According to HSE06, the (311) surface of L12 TiIr3 (Pm-3m) (6.9 Å film) has a density of electronic states g(E) within roughly 0.2 eV on either side of the Fermi level of 0.574 states/eV per atom.